DFT results

Q: What does PBEsol give for ordered Y3Sc0.5Ga0.5N4 in P2/m (+1.2% (001) biaxial strain)?
A: The cell volume per atom is 13.6 Å³/atom.

Task: estimate the HSE06@PBE result for a sheet of AsP (under an in-plane biaxial strain of -0.75%).
Answer: valence band maximum below the vacuum level 4.72 eV